isolated Y adatom on W(110); transition-state theory on RPBE with r²SCAN+rVV10's prefactor (remark: the same calculation in r2SCAN+rVV10 missed its lab check on barriers); single-path hopping rate in the most favorable direction at 25 °C: 2.5e+07 s⁻¹; single-path hopping rate in the most favorable direction at 100 °C: 2.4e+08 s⁻¹; single-path hopping rate in the most favorable direction at 250 °C: 3e+09 s⁻¹; single-path hopping rate in the most favorable direction at 400 °C: 1.3e+10 s⁻¹
a single O adatom on bare GaN(10-10); transition-state theory on rev-vdW-DF2 with r²SCAN+rVV10's prefactor (remark: the same calculation in r2SCAN+rVV10 missed its lab check on barriers; the program warned about an electronic state); single-path hopping rate in the most favorable direction at 25 °C: 1.4e-10 s⁻¹; single-path hopping rate in the most favorable direction at 100 °C: 6.4e-06 s⁻¹; single-path hopping rate in the most favorable direction at 250 °C: 1.4 s⁻¹; single-path hopping rate in the most favorable direction at 400 °C: 1300 s⁻¹
Si₁/h-BN monolayer (single adatom); transition-state theory on PBEsol with r²SCAN+rVV10's prefactor (remark: the same calculation in r2SCAN+rVV10 missed its lab check on barriers); single-path hopping rate in the most favorable direction at 25 °C: 2900 s⁻¹; single-path hopping rate in the most favorable direction at 100 °C: 250000 s⁻¹; single-path hopping rate in the most favorable direction at 250 °C: 4.1e+07 s⁻¹; single-path hopping rate in the most favorable direction at 400 °C: 7e+08 s⁻¹
single Mo atom adsorbed on monolayer 1T-HfSe2; transition-state theory on HSE06//r²SCAN+rVV10 with r²SCAN+rVV10's prefactor (remark: the same calculation in r2SCAN+rVV10 missed its lab check on barriers; assumes that the spin changes freely along the path); single-path hopping rate in the most favorable direction at 25 °C: 8.9e-08 s⁻¹; single-path hopping rate in the most favorable direction at 100 °C: 0.00085 s⁻¹; single-path hopping rate in the most favorable direction at 250 °C: 30 s⁻¹; single-path hopping rate in the most favorable direction at 400 °C: 9800 s⁻¹
lone zinc adatom on otherwise adsorbate-free β-Mo2N(001); transition-state theory on r²SCAN+rVV10 with rev-vdW-DF2's prefactor (remark: this method missed its lab check on barriers; the slab's magnetism may be an artefact); single-path hopping rate in the most favorable direction at 25 °C: 0.053 s⁻¹; single-path hopping rate in the most favorable direction at 100 °C: 46 s⁻¹; single-path hopping rate in the most favorable direction at 250 °C: 100000 s⁻¹; single-path hopping rate in the most favorable direction at 400 °C: 7.4e+06 s⁻¹
isolated Sb adatom on Mo(211); transition-state theory on r²SCAN+rVV10 (remark: this method missed its lab check on barriers; the slab's magnetism may be an artefact); single-path hopping rate in the most favorable direction at 25 °C: 2100 s⁻¹; single-path hopping rate in the most favorable direction at 100 °C: 130000 s⁻¹; single-path hopping rate in the most favorable direction at 250 °C: 1.4e+07 s⁻¹; single-path hopping rate in the most favorable direction at 400 °C: 2e+08 s⁻¹
single Co adatom on the Ta(110) surface whose outermost layer is one-quarter Cr; transition-state theory on r²SCAN+rVV10 with PBEsol's prefactor (remark: not checked against measurements; functionals disagree on its spin; the added element's arrangement is assumed); single-path hopping rate in the most favorable direction at 25 °C: 1.3 s⁻¹; single-path hopping rate in the most favorable direction at 100 °C: 400 s⁻¹; single-path hopping rate in the most favorable direction at 250 °C: 260000 s⁻¹; single-path hopping rate in the most favorable direction at 400 °C: 9.5e+06 s⁻¹
isolated Y adatom on Pd(100); transition-state theory on PBEsol (remark: the same calculation in r2SCAN+rVV10 missed its lab check on barriers); single-path hopping rate in the most favorable direction at 25 °C: 2.1 s⁻¹; single-path hopping rate in the most favorable direction at 100 °C: 550 s⁻¹; single-path hopping rate in the most favorable direction at 250 °C: 310000 s⁻¹; single-path hopping rate in the most favorable direction at 400 °C: 1e+07 s⁻¹
isolated Ni adatom on Ir(100); transition-state theory on PBEsol with r²SCAN+rVV10's prefactor (remark: the same calculation in r2SCAN+rVV10 missed its lab check on barriers; functionals disagree on its spin); single-path hopping rate in the most favorable direction at 25 °C: 0.0013 s⁻¹; single-path hopping rate in the most favorable direction at 100 °C: 1.6 s⁻¹; single-path hopping rate in the most favorable direction at 250 °C: 5700 s⁻¹; single-path hopping rate in the most favorable direction at 400 °C: 530000 s⁻¹
a single N adatom on bare α-quartz SiO2(0001), closed by siloxane bridges; transition-state theory on r²SCAN+rVV10 (remark: this method missed its lab check on barriers; the search for paths was incomplete; the adatom is metastable, as it's lower once it enters or rearranges the surface; the prefactor is assumed, and may be tenfold off; only a scale, as the barrier is under 3 kT); single-path hopping rate in the most favorable direction at 25 °C: 3.7e+12 s⁻¹; single-path hopping rate in the most favorable direction at 100 °C: 5.2e+12 s⁻¹; single-path hopping rate in the most favorable direction at 250 °C: 8.2e+12 s⁻¹; single-path hopping rate in the most favorable direction at 400 °C: 1.1e+13 s⁻¹
adsorbed Ta monomer on compressively strained Rh(111) (3%, biaxial); transition-state theory on r²SCAN+rVV10 with PBEsol's prefactor (remark: not checked against measurements; the slab's magnetism may be an artefact); single-path hopping rate in the most favorable direction at 25 °C: 6.6e+06 s⁻¹; single-path hopping rate in the most favorable direction at 100 °C: 8.6e+07 s⁻¹; single-path hopping rate in the most favorable direction at 250 °C: 1.6e+09 s⁻¹; single-path hopping rate in the most favorable direction at 400 °C: 8.2e+09 s⁻¹
a single Bi adatom on Fe(100); transition-state theory on RPBE (remark: the same calculation in r2SCAN+rVV10 missed its lab check on barriers); single-path hopping rate in the most favorable direction at 25 °C: 9.0 s⁻¹; single-path hopping rate in the most favorable direction at 100 °C: 1800 s⁻¹; single-path hopping rate in the most favorable direction at 250 °C: 740000 s⁻¹; single-path hopping rate in the most favorable direction at 400 °C: 2.1e+07 s⁻¹
a single P adatom on bare NiAl(110); transition-state theory on rev-vdW-DF2 with r²SCAN+rVV10's prefactor (remark: the same calculation in r2SCAN+rVV10 missed its lab check on barriers); single-path hopping rate in the most favorable direction at 25 °C: 85 s⁻¹; single-path hopping rate in the most favorable direction at 100 °C: 13000 s⁻¹; single-path hopping rate in the most favorable direction at 250 °C: 4.1e+06 s⁻¹; single-path hopping rate in the most favorable direction at 400 °C: 9.8e+07 s⁻¹
a single Ru adatom on monolayer WSe2 under 3% of biaxial tension; transition-state theory on rev-vdW-DF2 with r²SCAN+rVV10's prefactor (remark: the same calculation in r2SCAN+rVV10 missed its lab check on barriers); single-path hopping rate in the most favorable direction at 25 °C: 5.9e-06 s⁻¹; single-path hopping rate in the most favorable direction at 100 °C: 0.026 s⁻¹; single-path hopping rate in the most favorable direction at 250 °C: 360 s⁻¹; single-path hopping rate in the most favorable direction at 400 °C: 71000 s⁻¹
single Ti adatom on θ-TaN(0001) carrying a complete NH layer on the next N sites; transition-state theory on r²SCAN+rVV10 with rev-vdW-DF2's prefactor (remark: this method missed its lab check on barriers; it has partly or wholly broken a bond of the surface; the program warned about an electronic state; the slab's magnetism may be an artefact; an idealized termination); single-path hopping rate in the most favorable direction at 25 °C: 2.3e-17 s⁻¹; single-path hopping rate in the most favorable direction at 100 °C: 2.1e-11 s⁻¹; single-path hopping rate in the most favorable direction at 250 °C: 0.00012 s⁻¹; single-path hopping rate in the most favorable direction at 400 °C: 0.71 s⁻¹
Ti monomer on bare RuAl(110); transition-state theory on r²SCAN+rVV10 with rev-vdW-DF2's prefactor (remark: this method missed its lab check on barriers; the program warned about an electronic state; the slab's magnetism may be an artefact); single-path hopping rate in the most favorable direction at 25 °C: 1.2e-06 s⁻¹; single-path hopping rate in the most favorable direction at 100 °C: 0.0090 s⁻¹; single-path hopping rate in the most favorable direction at 250 °C: 230 s⁻¹; single-path hopping rate in the most favorable direction at 400 °C: 64000 s⁻¹